| formula | symmetry | functional | smallest vertical gap relative to the band gap E_g, both from DD-r2SCANH [eV] |
|---|---|---|---|
| ordered CuGaSe1.5S0.5 | C2 | DD-r2SCANH with spin-orbit coupling | 0.00 |
| monazite-type SrCrO4 | - | DD-r2SCANH with spin-orbit coupling | 0.03 |
| calcium molybdenum oxide (Ca3MoO6) | P2_1/c | DD-r2SCANH with spin-orbit coupling | 0.19 |
| copper cadmium aluminum telluride (CuCdAlTe3) | C222_1 | DD-r2SCANH with spin-orbit coupling | 0.00 |
| calcium magnesium telluride (Ca3MgTe4) | Cmmm | DD-r2SCANH with spin-orbit coupling | 0.09 |
| thallium gallium telluride (TlGaTe2) | I4/mcm | DD-r2SCANH with spin-orbit coupling | 0.00 |
| lithium beryllium arsenide (LiBeAs) | P4/nmm | DD-r2SCANH with spin-orbit coupling | 0.33 |
| SrNb6O16 | Amm2 | DD-r2SCANH with spin-orbit coupling | 0.65 |
| TeS2 | R-3m | DD-r2SCANH with spin-orbit coupling | 0.10 |
| dolomite-type MgSn(BO3)2 | - | DD-r2SCANH with spin-orbit coupling | 0.09 |
| strontium zinc oxide (Sr2ZnO3) | C2/c | DD-r2SCANH with spin-orbit coupling | 0.00 |
| crocoite (PbCrO4) | - | DD-r2SCANH with spin-orbit coupling | 0.08 |
| yttrium scandium nitride (Y2ScN3) | P-3m1 | DD-r2SCANH with spin-orbit coupling | 0.59 |
| MgCd2S3 | Cmc21 | DD-r2SCANH with spin-orbit coupling | 0.00 |
| Si2Se | Cmcm | DD-r2SCANH with spin-orbit coupling | 0.00 |
| Na2CN2 | I4/mmm | DD-r2SCANH | 0.61 |
| Al2CS | I-42d | DD-r2SCANH | 0.00 |
| ordered GaAs0.25P0.75 | Amm2 | DD-r2SCANH with spin-orbit coupling | 0.10 |
| CsLi2BS3 | Pnma | DD-r2SCANH with spin-orbit coupling | 0.07 |
| B4C | Cm | DD-r2SCANH | 0.31 |
| strontium tin oxide (Sr2SnO4) | Cmce | DD-r2SCANH with spin-orbit coupling | 0.10 |
| SrMgF4 | Cmc21 | DD-r2SCANH with spin-orbit coupling | 0.00 |
| In3GaO6 | R-3 | DD-r2SCANH with spin-orbit coupling | 0.08 |
| barium magnesium hydride (Ba2Mg3H10) | C2/m | DD-r2SCANH with spin-orbit coupling | 0.39 |
| Cs2WO4 | Pnma | DD-r2SCANH with spin-orbit coupling | 0.02 |
| In6TeO12 | R-3 | DD-r2SCANH with spin-orbit coupling | 0.00 |
| chromium nitride (CrN2) | P6_3/mmc | DD-r2SCANH | 0.00 |
| BaMg2Si2O7 | C2/c | DD-r2SCANH with spin-orbit coupling | 0.11 |
| In3GaP4 | I-42m | DD-r2SCANH with spin-orbit coupling | 0.00 |
| SrUO2(SeO3)2 | P-1 | DD-r2SCANH with spin-orbit coupling | 0.01 |
| Ba3Te2O9 | P6_3/mmc | DD-r2SCANH with spin-orbit coupling | 0.00 |
| Zn2GeTe4 | I-4 | DD-r2SCANH with spin-orbit coupling | 0.20 |